Computed values

At the DFT-r2SCAN level, BaTiIrO₆ (space group P312) shows an in-plane (ab) electron effective mass of 5.0 m_e and an effective mass of electrons along the crystallographic c axis of 3.1 m_e.
At the r2SCAN+rVV10 level, Cs₃Ce₂BiSe₆ (space group C2/m) shows an effective mass mn* for electrons 3° away from the a axis of 23 m_e and an effective electron mass in the b direction of 26 m_e.
At the r2SCAN+rVV10 level, Rb₃La₂PmSe₆ (space group C2/m) shows an effective electron mass in the b direction of 0.57 m_e, an effective mass mn* for electrons 2° away from the a axis of 0.58 m_e and an electron effective mass at 2° from c* of 0.69 m_e.
At the DFT-r2SCAN level, fassinaite (Pb₂(CO₃)(S₂O₃)) shows an effective electron mass in the b direction of 0.43 m_e, an effective mass of electrons along the crystallographic c axis of 0.79 m_e and an electron effective mass along [100] of 15 m_e.
According to r2SCAN+U, Ba₂FeTeO₆ (space group C2/m) has an effective mass of electrons at an angle of 2° to the normal of the (100) plane of 0.57 m_e, an effective electron mass in the b direction of 0.58 m_e and a me* at 2° from c of 0.60 m_e.
At the DFT-r2SCAN level, La₃CoSiS₇ (space group P6₃) shows an in-plane (ab) electron effective mass of 1.4 m_e and an effective mass of electrons along the crystallographic c axis of 0.64 m_e.
According to r2SCAN+U, Mn₂ScInO₆ (space group R3) has an in-plane (ab) electron effective mass of 2.3 m_e and an effective mass of electrons along the crystallographic c axis of 1.3 m_e.
According to r2SCAN+rVV10, C₁₇H₁₇ClO₄ (space group P-1) has an electron effective mass along [100] of 1.3 m_e.
At the r2SCAN+rVV10 level, CsNaPH (space group P3m1) shows an in-plane (ab) electron effective mass of 0.33 m_e and an effective mass of electrons along the crystallographic c axis of 0.52 m_e.
According to r2SCAN+U+rVV10, RbCoAsCl₆ (space group C2) has an effective electron mass in the b direction of 23 m_e.
At the r2SCAN+rVV10 level, Li2PaSnCl8 (space group P-1) shows a me* (12° from [11−1]) of 26 m_e and a me* (20° from [101]) of 34 m_e.
According to DFT-r2SCAN, Ba4B2ON4 (space group Cmce) has an effective electron mass in the b direction of 0.83 m_e, an effective mass of electrons along the crystallographic c axis of 1.1 m_e and an electron effective mass along [100] of 8.0 m_e.
At the r2SCAN+rVV10 level, C₁₄H₁₀ClN₃O₄ (space group P-1) shows a me* (21° from [1−10]) of 12 m_e.
At the DFT-r2SCAN level, Na₂NiRh₂Se₆ (space group C2/m) shows a me* (6° from [101]) of 0.59 m_e, a me* (12° from [10−1]) of 0.72 m_e and an effective electron mass in the b direction of 0.74 m_e.
At the DFT-r2SCAN level, Sr₄CeHfO₈ (space group P2/m) shows an effective electron mass in the b direction of 9.2 m_e.
According to DFT-r2SCAN, Cu₃AuS₂ (space group P1) has a me* (9° from [011]) of 0.26 m_e, an effective mass of electrons at an angle of 11° to the normal of the (100) plane of 0.39 m_e and a me* (13° from [01−1]) of 2.0 m_e.
According to r2SCAN+U, Mn₂ScO₄ (space group Imma) has an electron effective mass along [100] of 1.1 m_e, an effective electron mass in the b direction of 3.0 m_e and an effective mass of electrons along the crystallographic c axis of 4.0 m_e.
According to r2SCAN+rVV10, Mn₃Si₂Te₆ (space group P-31c) has an in-plane (ab) electron effective mass of 0.55 m_e and an effective mass of electrons along the crystallographic c axis of 2.4 m_e.
According to DFT-r2SCAN, Sr₂ScO₃F (space group P4/nmm) has an in-plane (ab) electron effective mass of 0.47 m_e and an effective mass of electrons along the crystallographic c axis of 0.60 m_e.
At the r2SCAN+rVV10 level, RbNaPtCl₆ (space group P312) shows an in-plane (ab) electron effective mass of 8.3 m_e and an effective mass of electrons along the crystallographic c axis of 4.9 m_e.
According to DFT-r2SCAN, SnNb2O6 (space group R3m) has an in-plane (ab) electron effective mass of 4.7 m_e.
At the DFT-r2SCAN level, TlAlMo₂O₈ (space group P-3m1) shows an in-plane (ab) electron effective mass of 3.9 m_e and an effective mass of electrons along the crystallographic c axis of 6.9 m_e.
At the r2SCAN+rVV10 level, CsPuCl₅ (space group C2/c) shows an effective mass of electrons along the crystallographic c axis of 8.1 m_e.
According to DFT-r2SCAN, K2Pd(CN)4 (space group P21/c) has an electron effective mass along [100] of 1.0 m_e and an effective electron mass in the b direction of 3.0 m_e.